Simulation summary

PBEsol run on LuB2C2 (P4/mbm, tetragonal) finished: electronic density of states near the Fermi level (within about 0.4 eV) = 0.149 states/eV per atom
HISS run on Mn3FeCoPd2Ni (C2/m, monoclinic) finished: computed electronic band gap = 0.00 eV
r²SCAN-L run on LaAlGeO5 (C2/c), N substituting for O (3-fold site), 1 in 20 finished: net μ_spin per cell = 1 μB, largest local magnetic moment (spin contribution) = 0.573 μB
r2SCAN run on Pd3AuSn2Sb6 (R-3, rhombohedral), neutral antimony-on-tin antisite defect, 24-atom cell, from the pure elements finished: defect formation enthalpy ΔHf = -0.28 eV
r2SCAN run on Ag4TeSe3S2 (Cm, monoclinic) finished: formation energy from the elements = -0.06 eV per atom
HISS run on MnSe2O5 (C2/c), (001) surface, 10.2 Å film finished: computed electronic band gap = 4.54 eV
r2SCAN run on In2Al2NP3 (Pmm2, orthorhombic), germanium substituting for phosphorus (site 1 of 2), 1 in 12 finished: substitution energy E_sub = 2.09 eV
PBEsol run on ScCuZrSe4 (Imma), Sr substituting for Sc, 1 in 4 finished: substitution energy E_sub = 1.21 eV
PBEsol run on (010)-oriented K2PdF3Br surface (Amm2, orthorhombic), 19.8 Å film finished: electron affinity χ = 3.85 eV
optPBE-vdW run on Pt4Au (I4/m), (110) surface, 13.3 Å film (remark: doubtful: it includes the strain energy of another functional's geometry) finished: specific surface energy = 2.03 J/m2
PBEsol run on K2CuP (Cmcm), neutral K vacancy, 32-atom cell (remark: doubtful: the moment doesn't fit the electron count, so bands are partly filled on this k-mesh) finished: net μ_spin per cell = 0.897 μB, largest local magnetic moment (spin contribution) = 0.046 μB
WC run on (11-20)-oriented Ti4BiN2S surface (P-6m2, hexagonal), 4.8 Å film finished: electronic density of states near the Fermi level (within about 0.2 eV) = 0.767 states/eV per atom